First-principles data

According to r²SCAN+rVV10, Cu2HfRuS5 (P1, triclinic) (non-spin-polarized) has an E_form of -0.83 eV/atom.

At the DFT (r2SCAN) level, Li2Sc4HfV2N8 (Pc, monoclinic) shows an E_form of -1.66 eV/atom.